DFT results

Formula & Space group & Case & Theory & Result & experiment \\
\hline
LiCuSe & P4/nmm & - & HSE06 & calculated smallest direct band-gap energy E$_{g}$,dir 1.81 eV & - \\
Ba$_{3}$Ir$_{2}$Ga(10-10) surface & P6$_{3}$/mmc & - & RPBE & E$_{ad}$ of H using RPBE -0.41 eV & - \\
BaIrSi$_{3}$(1 1 0) surface & I4mm & - & PBE & vacuum work function 3.48 eV & - \\
TlSn2Br5 & I4/mcm & In on Sn's site & r2SCAN+rVV10 & Huang-Rhys factor of the defect 71.7; full width at half maximum (FWHM) of the emission band at room temperature 0.57 eV & - \\
Na$_{2}$Ca$_{2}$Eu & P-3m1 & - & r2SCAN & ρ$_{calc}$ 2.21 g/cm^3; decomposition energy (negative if stable) 29 meV per atom; E$_{coh}$ 1.67 eV per atom; D(E$_{F}$) 0.94 per eV per atom & - \\
NbFeP & Pnma & - & r2SCAN & ΔH$_{f}$ -0.79 eV per atom & - \\
LaAl$_{2}$Si$_{2}$(11-20) surface & P-3m1 & - & r2SCAN & vacuum work function 3.72 eV & - \\
low-temperature LaIr$_{2}$Si$_{2}$(0 0 1) surface & - & another cut & r2SCAN & vacuum work function 2.27 eV & - \\
BeInF$_{3}$ & Pnma & - & r2SCAN+rVV10 & calculated bandgap 2.76 eV & - \\
AgMgVO4 & Pnma & - & r2SCAN & ρ$_{calc}$ 4.90 g/cm^3; decomposition energy (negative if stable) 11 meV per atom; E$_{coh}$ 5.17 eV per atom & - \\
Li$_{2}$BaGe & Pmmn & - & PBE & atomic volume 25.3 Å³ per atom & - \\
tetragonal NaBH$_{4}$ & P4$_{2}$/nmc & - & PET-MAD corrected by r2SCAN, by classical dynamics & Arrhenius barrier E$_{act}$ for Na diffusion at a vacancy fraction of 2% on Na sites, by MD with a DFT-corrected force field 0.49 eV & - \\
MgPdF$_{6}$ & R-3 & - & r2SCAN & ρ$_{calc}$ 4.23 g/cm^3; decomposition energy (negative if stable) -69 meV per atom; E$_{coh}$ 3.74 eV per atom & density = 4.21 g/cm³ (LiSbF6 type, X-ray) \\
2H-barium nickel trioxide & - & - & r2SCAN & ρ$_{calc}$ 6.13 g/cm^3; E$_{coh}$ 5.00 eV per atom & - \\
YNiSb & F-43m & - & r2SCAN & ρ$_{calc}$ 7.05 g/cm^3; decomposition energy (negative if stable) -57 meV per atom; E$_{coh}$ 4.76 eV per atom & - \\
NaZnGaF$_{6}$ & Pc & - & r2SCAN & ΔH$_{f}$ -2.83 eV per atom & - \\
Ra$_{3}$AuH$_{5}$ & P6$_{3}$/mmc & - & r2SCAN & atomic volume 22.2 Å³ per atom & - \\
GaN: GaN with 4 H added, structure 2618df & - & - & our DFT code (PBEsol) & energy referenced to the starting point -0.26 eV & - \\
ScNiSi3 & Cmmm & face: (0 0 1), rich: Si & r2SCAN & γ_(001) (most stable termination, Si-rich limit) 1.52 J m⁻² & - \\
Ir3ZnB2 & I-4m2 & (001) surface & RPBE & E$_{ad}$ of C using RPBE 3.87 eV; adsorption energy of CH$_{3}$ calculated with the RPBE functional 0.81 eV; C adsorption energy minus CH$_{3}$ adsorption energy (RPBE) 3.06 eV & - \\
SrAg2Ge2 & I4/mmm & (103) surface & PBE & surface formation energy 0.70 J m⁻² & - \\
Na$_{2}$ZnF$_{4}$ & Pbca & Ca dopant on a Na site & r2SCAN, against HSE06's band edges & donor transition level of the dopant below the conduction-band minimum 1.26 eV; energy separation between the deepest defect level and the nearest band edge 1.26 eV & - \\
Pt$_{3}$Si & I4/mcm & - & r2SCAN & ΔH$_{f}$ -0.49 eV per atom & Pt3Si (phase not stated): formation enthalpy = -211 kJ/mol (298 K) \\
CrV2O7 & C2 & - & r2SCAN+U & saturation magnetisation μ_0M_s 0.18 T; energy gain of the FM state over the most stable alternative spin configuration 6.1 meV per magnetic atom & - \\
Rb2HgF4 & I4/mmm & - & r2SCAN, averaged at 300 K & ⟨m$_{h}$*⟩ 0.97 m₀ & - \\
SrCa2Pt & Pnma & - & r2SCAN & atomic volume 32.4 Å³ per atom & - \\
BaScSi(0 0 1) surface & P4/nmm & - & r2SCAN+rVV10 & surface formation energy 0.44 J m⁻² & - \\
SrSnN$_{2}$ & R-3m & - & HSE06 & calculated smallest direct band-gap energy E$_{g}$,dir 2.16 eV & - \\
MgMoO$_{4}$·H$_{2}$O & C2/c & - & r2SCAN & magnetic moment per atom 0.00 μ_B/atom & - \\
GaP with 40% AlP, doped with 10^19.3 cm⁻³ Be, grown at 1000 °C with anion share 0.9 and 10^−1 bar of hydrogen, annealed at 550 °C & - & - & VASP (PBEsol with hybrid band edges) & decimal logarithm of the hole number density per cubic centimetre 18.42; decimal logarithm of the compensation charge density in cm⁻³ 19.21; supersaturation of the dopant 0.177 eV & - \\
RbSn$_{2}$Cl$_{5}$ & I4/mcm & S dopant on a Cl site & r2SCAN+rVV10, against HSE06's band edges & energy separation between the deepest defect level and the nearest band edge 1.19 eV; acceptor ionization energy of the dopant 1.19 eV & - \\
ScNi & Pm-3m & - & r2SCAN & ρ$_{calc}$ 5.53 g/cm^3; decomposition energy (negative if stable) -54 meV per atom; E$_{coh}$ 4.81 eV per atom; D(E$_{F}$) 0.65 per eV per atom & - \\